{"compound": "(101) surface of α-cristobalite SiO2 with 4.9 Q³ silanols/nm²", "system": "band of the antisymmetric deformation of CH3 bonded to Si (6 modes per cell) at the reacting site before the step O-SiMe3* + [AlMe2(OiPr)]2 → O-Al2Me3(OiPr)2* + SiMe4 (earlier: SiMe3(NMe2) binds at O-H and loses NMe2 as HNMe2), supercell cross-section 1.6 nm²", "method": "PBEsol", "remark": "not checked against measurements", "integrated IR absorption intensity per cell, polarised along the surface normal [km/mol]": 11}
{"compound": "β-Si3N4(0001) covered with NH2 (6.0 nm⁻²) and NH (6.0 nm⁻²)", "system": "band of the N-H stretch of weakly hydrogen-bonded NH bonded to two Si (2 modes per cell) at the reacting site before the step N-H* + SiHCl3 → N-SiHCl2* + HCl, supercell cross-section 1.5 nm²", "method": "rev-vdW-DF2", "remark": "not checked against measurements", "integrated IR absorption intensity per cell, polarised along the surface normal [km/mol]": 25}
{"compound": "adsorbate-free Si(001)-(2x1)", "system": "band of the Sn-H stretch of SnH bonded to three Si (one mode per cell) at the reacting site after the step GeH4(g) → GeH3* + H* (at the two atoms of one dimer (bare Si and bare Sn)), supercell cross-section 2.4 nm²", "method": "PBEsol", "remark": "not checked against measurements; the product may have lower forms; rough, from few k-points", "integrated IR absorption intensity per cell, summed over both in-plane polarisations [km/mol]": 80}
{"compound": "bare Ru(0001)", "system": "band of the C-O stretch of CO bonded to W (the higher in wavenumber of 2 such; one mode per cell) at the reacting site after the step W(CO)5* → W(CO)4* + CO* (earlier: W(CO)6 dissociates at its bond to CO), 1.0 nm² cell", "method": "r²SCAN+rVV10", "remark": "not checked against measurements; the product may have lower forms", "integrated IR absorption intensity per cell, polarised along the surface normal [km/mol]": 660}
{"compound": "a-InGaZnO4 with 6.9 surface OH sites per nm²", "system": "band of the twist of SiH2 bonded to two O (mixed with the bend of OH bonded to two Zn; one mode per cell) at the reacting site after the step O-H* + O-SiH3* → (O)2SiH2* + H2 (earlier: SiH3(NiPr2) binds at O-H and loses NiPr2 as HNiPr2), supercell cross-section 1.2 nm²", "method": "rev-vdW-DF2", "remark": "not checked against measurements; one small patch, and a learned potential made the glass; the product may have lower forms", "integrated IR absorption intensity per cell, polarised along the surface normal [km/mol]": 0.2}
{"compound": "Ge(100)-(2×1) surface made up of H–Ge–Ge–SH dimers with all SH groups on one side of the row", "system": "band of the S-H stretch of SH bonded to Ge (mixed with the S-H stretch of weakly hydrogen-bonded SH bonded to Ge; 2 modes per cell) at the reacting site before the step S-H* + Hf(NMe2)4 → S-Hf(NMe2)3* + HNMe2, supercell cross-section 1.3 nm²", "method": "rev-vdW-DF2", "remark": "not checked against measurements", "integrated IR absorption intensity per cell, polarised along the surface normal [km/mol]": 0.0}
{"compound": "clean Mo(110) surface", "system": "band of the symmetric Mo-N stretch of NH2 bonded to two Mo (one mode per cell) at the reacting site after the step NH3 → NH2* + H* (NH3 dissociates at a bond to H), supercell cross-section 1.1 nm²", "method": "r²SCAN+rVV10", "remark": "not checked against measurements; the product may have lower forms", "integrated IR absorption intensity per cell, polarised along the surface normal [km/mol]": 1.0}
{"compound": "hydroxyl-covered (0001) face of alpha-Al2O3 with 15.3 bridged OH groups/nm²", "system": "band of the antisymmetric C-H stretch of CH2 bonded to two C (one mode per cell) at the reacting site after the step Ru(chd)(CO)3 → Ru(chd)(CO)2* + CO (chd = 1,3-cyclohexadiene), supercell cross-section 1.4 nm²", "method": "rev-vdW-DF2", "remark": "not checked against measurements; the product may have lower forms", "integrated IR absorption intensity per cell, polarised along the surface normal [km/mol]": 0.3}
{"compound": "amorphous HfO2 with 6.7 OH per nm²", "system": "band of the antisymmetric Hf-O stretch of O bonded to two Hf (one mode per cell) at the reacting site after the step O-HfCl3* + H2O → O-HfCl2(OH)* + HCl (earlier: HfCl4 binds at O-H and loses Cl as HCl), 1.2 nm² cell", "method": "PBEsol", "remark": "not checked against measurements; one small patch, and a learned potential made the glass; the product may have lower forms; rough, from few k-points", "integrated IR absorption intensity per cell, summed over both in-plane polarisations [km/mol]": 290}